Calculated properties

Crystal & Space group & System & Method & Energy relative to the unstrained cell [meV/atom] & Mean in-plane stress, positive in tension [GPa] \\
\hline
InAg7O4 & C2/m & +0.75% biaxial strain in the (001) plane & DFT (PBEsol) & 0.098 & 0.122 \\